DFT results

Nb5Ru6Pd (Immm), (010) slab, 10.1 Å thin film by HSE06 (remark: doubtful: it includes the strain energy of another functional's geometry) -> surface energy 2.44 J/m²
PtAu2 (P-3m1), (11-20) surface, 4.3 Å film by GAM (remark: doubtful: it includes the strain energy of another functional's geometry) -> surface energy 1.05 J/m²